First-principles data

At the ωB97M-V//ωB97X-D3(BJ) level, the gas-phase electron-impact dissociative ionization e + SbOBr3 → SbBr3⁺ + O + 2e (remark: not checked against measurements) shows a thermochemical reaction threshold ΔE(0 K) of 11.99 eV.

At the B2GP-PLYP-D3(BJ)//ωB97X-D3(BJ) level, the gas-phase dissociative ionization e⁻ + MoO2Cl(NEtMe) → MoO2Cl + NEtMe⁺ (rearranged) + 2 e⁻ (remark: not checked against measurements) shows a thermochemical reaction threshold ΔE(0 K) of 9.07 eV.

At the ωB97M-V//ωB97X-D3(BJ) level, the gas-phase dissociative electron attachment e⁻ + Zr(MeCp) → Zr + MeCp⁻ (remark: not checked against measurements; a ground state's spin is unsure; an atom's spin-orbit lowering may be too small) shows a thermochemical reaction threshold ΔE(0 K) of 2.28 eV.

According to PBE0-D3(BJ)//ωB97X-D3(BJ), the gas-phase dissociative electron attachment e⁻ + GeH2Me → GeH2 + CH3⁻ (remark: not checked against measurements) has a thermochemical reaction threshold ΔE(0 K) of 2.30 eV.